HSE06-D3(BJ)//r2SCAN+rVV10 predicts that the etch step (*CH2)2(*O)SiF + CH3F(g) → (*CH2)2SiF2 + *OCH3 (CH3F breaking the Si-O back bond; CH2 in place of two of the site's O neighbours) on OH-terminated SiO2(101) (α-cristobalite, single silanols, 4.9 OH nm⁻²) (supercell cross-section 1.63 nm²) has a theoretical gap of the thin slab with its surface states (before the step) of 7.11 eV, a highest occupied level of the slab (before the step, relative to vacuum) of -8.38 eV, a lowest unoccupied level of the slab (before the step, relative to vacuum) of -1.28 eV, a theoretical gap of the thin slab with its surface states (after the step, with any gaseous product gone) of 7.05 eV, a highest occupied level of the slab (after the step, with any gaseous product gone, relative to vacuum) of -8.34 eV and a lowest unoccupied level of the slab (after the step, with any gaseous product gone, relative to vacuum) of -1.29 eV.
HSE06-D3(BJ)//r2SCAN+rVV10 gives the etch step (*Si)2(*SiF)SiF → the surface without it + SiF2(g) (SiF2 leaving, with its neighbour's F; doped with P; P in place of a subsurface Si, two bonds from the site) on fluorine-passivated Si(100)-2×1 surface with one fluorine atom on each dimer atom (supercell cross-section 1.18 nm²) (remark: for the first to leave a perfect terrace; for very heavy doping, and the dopant's effect is uncertain by about 0.1 eV; its electronic state is in doubt; its k-points omit Γ, so the gap may be too wide) a theoretical gap of the thin slab with its surface states (after the step, with any gaseous product gone) of 0.43 eV, a highest occupied level of the slab (after the step, with any gaseous product gone, relative to vacuum) of -5.98 eV and a lowest unoccupied level of the slab (after the step, with any gaseous product gone, relative to vacuum) of -5.55 eV.